Simulation summary

Crystal	Functional	Remark	Result
amorphous Ta59Ti41 oxide	r²SCAN	a learned potential made the glass	static dielectric constant 23.7
amorphous Zr85Hf15 oxynitride with 33% N	r²SCAN	a learned potential made the glass	static dielectric constant 27.0
a-(ZnO)0.619(Ga2O3)0.19(SnO2)0.19	r²SCAN with HSE06's shift	a learned potential made the glass	refractive index n at λ = 633 nm 2.003
a-(Ta2O5)0.64(Al2O3)0.36	r²SCAN+rVV10	a learned potential made the glass	density ρ 6.319 g/cc; Young's modulus E 92.5 GPa; mean coordination of the cations 5.10; average nearest-neighbor bond length 1.903 Å; formation energy -3.07 eV atom⁻¹
a-(Al2O3)0.481(TiO2)0.281(HfO2)0.237	r²SCAN with HSE06's shift	a learned potential made the glass	computed Eg (Tauc) 4.29 eV; refractive index n at λ = 633 nm 1.919
a-(HfO2)0.652(Al2O3)0.087(ZrO2)0.174(SiO2)0.087	r²SCAN with HSE06's shift	a learned potential made the glass	computed Eg (Tauc) 5.39 eV; refractive index n at λ = 633 nm 2.024
a-(ZrO2)0.693(Y2O3)0.136(HfO2)0.17	r²SCAN+rVV10	a learned potential made the glass	density ρ 6.122 g/cc; Young's modulus E 140 GPa; mean coordination of the cations 6.60; average nearest-neighbor bond length 2.177 Å; formation energy -3.73 eV atom⁻¹
a-Ge50Te30Se20 (at.%)	r²SCAN+rVV10	a learned potential made the glass	density ρ 5.279 g/cc; Young's modulus E 30.9 GPa; mean coordination number 3.01; average nearest-neighbor bond length 2.628 Å; formation energy -0.00734 eV atom⁻¹
a-(Ta2O5)0.869(TiO2)0.131	r²SCAN+rVV10	a learned potential made the glass	density ρ 7.240 g/cc; Young's modulus E 89.3 GPa; mean coordination of the cations 5.61; average nearest-neighbor bond length 1.957 Å; formation energy -3.03 eV atom⁻¹
a-Sb40S60 (at.%)	r²SCAN with HSE06's shift	a learned potential made the glass	refractive index n at λ = 1550 nm 2.716
amorphous Ge7Se78Te15	r²SCAN	a learned potential made the glass	static dielectric constant 11.7
amorphous Si54B35P11 oxide	r²SCAN with HSE06's shift	a learned potential made the glass	computed Eg (Tauc) 8.01 eV; refractive index n at λ = 633 nm 1.461
a-(La2O3)0.6(Ga2O3)0.4	r²SCAN+rVV10	a learned potential made the glass	density ρ 5.889 g/cc; Young's modulus E 82.8 GPa; mean coordination of the cations 5.74; average nearest-neighbor bond length 2.305 Å; formation energy -3.05 eV atom⁻¹
amorphous As30Ge11Si11Te48	r²SCAN with HSE06's shift	a learned potential made the glass; this method failed a lab check: Tauc gap, between like materials	computed Eg (Tauc) 0.781 eV
a-(Al2O3)0.629(B2O3)0.095(SiO2)0.138(TiO2)0.138	r²SCAN with HSE06's shift	a learned potential made the glass	computed Eg (Tauc) 4.36 eV; refractive index n at λ = 633 nm 1.695
amorphous Hf49Zr29Al22 oxide	r²SCAN with HSE06's shift	a learned potential made the glass	computed Eg (Tauc) 5.33 eV; refractive index n at λ = 633 nm 2.062